{"compound": "hexagonal La2O3", "space_group": "P-3m1", "system": "(01-11) surface", "method": "DFT-r2SCAN", "E_surf [J/m2]": 0.76}
{"compound": "SrGe7N10", "space_group": "Pc", "system": "(100) surface", "method": "DFT-r2SCAN", "E_surf [J/m2]": 1.25}
{"compound": "BaNi9P5", "space_group": "#194", "system": "(20-23) surface, nonmagnetic calculation", "method": "DFT-r2SCAN", "E_surf [J/m2]": 1.44}
{"compound": "LiScPt", "space_group": "#63", "system": "(010) surface, another cut of the same face", "method": "r2SCAN+rVV10", "E_surf [J/m2]": 1.35}
{"compound": "In5AsP4", "space_group": "#82", "system": "(120) surface", "method": "r2SCAN+rVV10", "E_surf [J/m2]": 0.81}
{"compound": "MgSc2S3", "space_group": "#71", "system": "(103) surface", "method": "r2SCAN+rVV10", "E_surf [J/m2]": 0.74}
{"compound": "Mg6CBi2", "space_group": "#225", "system": "(331) surface", "method": "DFT-r2SCAN", "E_surf [J/m2]": 0.72}
{"compound": "ullmannite-type IrSbS", "system": "(100) surface", "method": "r2SCAN+D4", "E_surf [J/m2]": 1.48}
{"compound": "Nb2CuZn3Ga2", "space_group": "Fmmm", "system": "(101) surface", "method": "DFT-r2SCAN", "E_surf [J/m2]": 2.03}
{"compound": "MgZnSi", "space_group": "#65", "system": "(021) surface", "method": "DFT-r2SCAN", "remark": "perhaps lowered by a distortion", "E_surf [J/m2]": 0.43}
{"compound": "Ag3IO6", "space_group": "C2/m", "system": "(201) surface", "method": "DFT-r2SCAN", "E_surf [J/m2]": 0.51}
{"compound": "Zn7InCrSn3ON11", "space_group": "Pm", "system": "(001) surface, no spin", "method": "DFT-r2SCAN", "E_surf [J/m2]": 0.95}
{"compound": "PtVB5P6O26", "space_group": "Pnc2", "system": "(001) surface", "method": "DFT-r2SCAN", "E_surf [J/m2]": 2.14}
{"compound": "GdMnFeO5", "space_group": "#55", "system": "(110) surface", "method": "DFT-r2SCAN", "E_surf [J/m2]": 1.45}
{"compound": "Ca2MgPd2", "space_group": "#71", "system": "(011) surface", "method": "DFT-r2SCAN", "E_surf [J/m2]": 0.88}
{"compound": "Ag3SnGe3SiP6", "space_group": "#23", "system": "(121) surface", "method": "r2SCAN+rVV10", "remark": "may be polar", "E_surf [J/m2]": 1.01}
{"compound": "AgPtRhO4", "space_group": "#74", "system": "(100) surface", "method": "DFT-r2SCAN", "remark": "may be polar", "E_surf [J/m2]": 1.55}
{"compound": "Cs2WO3(TeO3)", "space_group": "#198", "system": "(211) surface", "method": "DFT-r2SCAN", "remark": "perhaps lowered by a distortion", "E_surf [J/m2]": 0.30}
{"compound": "tetragonal Pb3O4", "system": "(110) surface", "method": "DFT-r2SCAN", "E_surf [J/m2]": 0.28}
{"compound": "TiNbS4", "space_group": "#164", "system": "(0001) surface", "method": "r2SCAN+rVV10", "E_surf [J/m2]": 0.20}
{"compound": "Li2InSb", "space_group": "Fm-3m", "system": "(110) surface", "method": "r2SCAN+rVV10", "remark": "perhaps lowered by a distortion", "E_surf [J/m2]": 0.49}
{"compound": "AgZn3", "space_group": "#115", "system": "(100) surface", "method": "DFT-r2SCAN", "E_surf [J/m2]": 0.93}
{"compound": "CaZn2In2", "space_group": "#139", "system": "(110) surface", "method": "DFT-r2SCAN", "E_surf [J/m2]": 0.81}
{"compound": "Co5Ni7", "space_group": "#65", "system": "(201) surface", "method": "DFT-r2SCAN", "E_surf [J/m2]": 2.24}